Computed values

| Crystal | Space group | Case | Functional | Remark | Result |
|---|---|---|---|---|---|
| NbZr2 | P6/mmm, #191 | on the lattice of HfZr2 | r2SCAN+SOC | - | density of states within about 0.2 eV of the Fermi energy 1.314 states/eV per atom |
| SrAu2Ga | C2/m | on the lattice of SrCu2Ga | WC | - | density of states within about 0.2 eV of the Fermi energy 0.498 states/eV per atom; ⟨v_F⟩ 7.136 10⁵ m/s |
| B4N3P | P3m1, #156 | - | DFT-r2SCAN | - | density of states within about 0.2 eV of the Fermi energy 0.043 states/eV per atom |
| Ge4Si3C | P3m1, #156 | - | HSE12 | - | density of states within about 0.2 eV of the Fermi energy 0.032 states/eV per atom |
| Cu2HgSiSe2Te2 | Fmm2, #42 | - | DFT (LDA) | - | density of states within about 0.2 eV of the Fermi energy 0.045 states/eV per atom |
| MnGa2Sn6 | P-62m, #189 | - | LAK | not the ground state | density of states within about 0.2 eV of the Fermi energy 0.513 states/eV per atom; largest atomic spin magnetic moment 3.666 μ_B |
| MnFe2Co3 | P4/mmm | +2.4% biaxial strain in the (110) plane, other dimensions held | DFT-PBEsol | - | density of states within about 0.2 eV of the Fermi energy 0.429 states/eV per atom; electron spin polarization in an energy window around E_F 28.93 %; largest atomic spin magnetic moment 3.130 μ_B; E_strained − E_unstrained 18.50 meV/atom; mean in-plane stress σ_∥ (positive = tensile) 10.67 GPa |
| CaFe2SiP | I4mm, #107 | - | DFT-HSE06 | - | density of states within about 0.2 eV of the Fermi energy 0.368 states/eV per atom |
| TiHf2Nb3C3 | R3, #146 | - | DFT-HSE06 | - | density of states within about 0.2 eV of the Fermi energy 0.802 states/eV per atom |
| La3Ni2Au | P4/mmm, #123 | - | DFT-HSE06 | - | density of states within about 0.2 eV of the Fermi energy 0.728 states/eV per atom; shear modulus (VRH average) 16.29 GPa; VRH-averaged elastic modulus E 45.17 GPa; single-crystal elastic constant C11 105.8 GPa; single-crystal elastic constant C12 42.92 GPa; single-crystal elastic constant C13 47.62 GPa |
| LaGaSi | Pmmm, #47 | - | DFT-r2SCAN | - | density of states within about 0.2 eV of the Fermi energy 0.278 states/eV per atom; directionally averaged bare plasma frequency 2.981 eV; mean ρ_0 × λ over crystal directions 32.77 10⁻¹⁶ Ω m² |
| inverse Heusler Fe2CoSi | F-43m, #216 | +1.5% biaxial strain in the (001) plane | SCAN+rVV10 | - | density of states within about 0.2 eV of the Fermi energy 0.370 states/eV per atom; ⟨v_F⟩ 4.308 10⁵ m/s; electron spin polarization in an energy window around E_F 42.23 %; largest atomic spin magnetic moment 2.779 μ_B; E_strained − E_unstrained 5.130 meV/atom; mean in-plane stress σ_∥ (positive = tensile) 4.701 GPa |